asymmetric 48.9° grain boundary (1 -4 0)/(-10 -2 7) (Σ51) in CsCl-type RhAl by DFT-PBEsol (remark: not checked against measurements) → grain boundary energy 1.8 J m-2
asymmetric 43.2° grain boundary (5 -8 4)/(-10 -2 1) (Σ35) in L12 Al3Lu by DFT-r2SCAN (remark: not checked against measurements) → grain boundary energy 1.02 J m-2
Σ21 (4-21)[11-2] symmetric tilt grain boundary in fcc Al by DFT-r2SCAN (remark: this method missed its lab check) → grain boundary energy 0.615 J m-2, Vxs/A 0.39 Å
the asymmetric 52.2° grain boundary (5 -11 3)/(-5 -9 7) (Σ31) in bcc Mo by RPBE (remark: not checked against measurements) → grain boundary energy 1.82 J m-2
(212) twin boundary in rutile TiO2 by DFT-r2SCAN (remark: not checked against measurements; may depend on the cell's size) → grain boundary energy 0.836 J m-2, boundary excess volume Vxs per unit area 0.03 Å
asymmetric 64° grain boundary (-2 1 -15)/(6 -3 5) in D022 Al3Ti by RPBE (remark: not checked against measurements) → grain boundary energy 1.07 J m-2
the asymmetric 33° grain boundary (-1 -4 5 14)/(-1 -5 6 13) in hcp Ru by RPBE (remark: not checked against measurements) → grain boundary energy 2.04 J m-2
fcc Ag bicrystal boundary of Σ3 asymmetric tilt type, (55-1)∥(117), tilt axis [1-10] by DFT-r2SCAN (remark: this method missed its lab check; a lower structure may exist) → grain boundary energy 0.319 J m-2, Vxs/A 0.18 Å
asymmetric 30° (-1 -5 7)/(1 -7 5) boundary in a C54-type TiSi₂ bicrystal, with a the shortest axis and c the longest by DFT-r2SCAN (remark: not checked against measurements) → grain boundary energy 1.39 J m-2
asymmetric 43.1° grain boundary (3 -15 5)/(13 -9 3) (Σ37) in CsCl-type NiAl by RPBE (remark: not checked against measurements) → grain boundary energy 1.14 J m-2
(013) TB in monoclinic HfO₂ by DFT-r2SCAN (remark: not checked against measurements; a lower structure may exist; may depend on the cell's size) → grain boundary energy 1.324 J m-2, boundary excess volume Vxs per unit area 0.28 Å
Σ83 (735)[11-2] symmetric tilt grain boundary in rock-salt TiC by RPBE (remark: not checked against measurements) → grain boundary energy 2.387 J m-2
Σ59 (7-13)[11-2] symmetric tilt grain boundary in rock-salt HfN by RPBE (remark: not checked against measurements) → grain boundary energy 1.720 J m-2
Σ21 (4-21)[11-2] symmetric tilt grain boundary in diamond-cubic Si by DFT-PBEsol (remark: not checked against measurements) → grain boundary energy 0.666 J m-2
Σ13 (510)[001] symmetric tilt grain boundary in fluorite NiSi2 by RPBE (remark: not checked against measurements; a lower structure may exist) → grain boundary energy 0.831 J m-2
(118)[1-10] symmetric tilt GB in C11b-structure MoSi₂ by DFT-r2SCAN (remark: not checked against measurements) → grain boundary energy 2.229 J m-2, Vxs/A 0.30 Å
the Σ11 (113)[1-10] symmetric tilt grain boundary in fluorite CoSi2 by DFT-PBEsol (remark: not checked against measurements; may include another fault beside the boundary; a lower structure may exist) → grain boundary energy 0.899 J m-2
hcp Ti twin boundary with twin plane (21-33) by DFT-r2SCAN (remark: this method missed its lab check; a lower structure may exist; may depend on the cell's size) → grain boundary energy 0.747 J m-2, Vxs/A 0.04 Å
Σ9 (114)[1-10] symmetric tilt grain boundary in rock-salt TiN by RPBE (remark: not checked against measurements) → grain boundary energy 2.025 J m-2
non-symmetric (-3 0 1)/(-5 -1 8) boundary between C11b WSi₂ crystallites misoriented by 50° by RPBE (remark: not checked against measurements; a lower structure may exist) → grain boundary energy 2.06 J m-2
the Σ17 (223)[1-10] symmetric tilt grain boundary in diamond-cubic Ge by DFT-PBEsol (remark: not checked against measurements; a lower structure may exist; may depend on the cell's size) → grain boundary energy 0.363 J m-2
Σ67 (776)[1-10] symmetric tilt grain boundary in bcc Ta by RPBE (remark: the same calculation in r2SCAN missed its lab check; may depend on the cell's size) → grain boundary energy 1.337 J m-2
Σ = 3 [1-10] (771)//(113) asymmetrical tilt boundary in NaCl-type MgO by DFT-r2SCAN (remark: not checked against measurements) → grain boundary energy 1.913 J m-2, boundary excess volume Vxs per unit area 0.42 Å
Σ77 (8-23)[11-2] symmetric tilt grain boundary in CsCl-type RuAl by DFT-PBEsol (remark: not checked against measurements) → grain boundary energy 1.790 J m-2
(32-51) twinning boundary in the WC-type phase of TaN by DFT-r2SCAN (remark: not checked against measurements) → grain boundary energy 2.971 J m-2, Vxs/A 0.41 Å
the Σ5 (210)[001] symmetric tilt grain boundary in bcc Nb by RPBE (remark: the same calculation in r2SCAN missed its lab check) → grain boundary energy 1.160 J m-2
the Σ37 (750)[001] symmetric tilt grain boundary in bcc W by DFT-PBEsol (remark: the same calculation in r2SCAN missed its lab check) → grain boundary energy 2.217 J m-2
the (40-43) twin boundary in WC-type WC by DFT-PBEsol (remark: not checked against measurements) → grain boundary energy 3.636 J m-2
rutile SnO₂ (221)[1-10] symmetric tilt grain boundary by DFT-HSE06 (remark: not checked against measurements) → grain boundary energy 1.700 J m-2
33.3°[111] (-1 7 -6)/(-2 3 -1) ATGB in fcc Ir by RPBE (remark: not checked against measurements) → grain boundary energy 1.76 J m-2
90° (1 0 1)/(1 1 -2) asymmetric grain boundary in MnP-type RhSi by DFT-PBEsol (remark: not checked against measurements) → grain boundary energy 0.92 J m-2
Σ15 (5-12)[11-2] symmetric tilt grain boundary in bcc Fe by DFT-PBEsol (remark: the same calculation in r2SCAN missed its lab check; the boundary has opposed moments) → grain boundary energy 2.060 J m-2